First-principles data

compound  space group  method  NN C–H separation [Å]  shortest C–C bond length [Å]  NN Si–C separation [Å]  NN Si–Br separation [Å]
C<sub>8</sub>H<sub>18</sub>Br<sub>4</sub>Si<sub>2</sub>  #2  r2SCAN+rVV10  1.09  1.53  1.89  2.23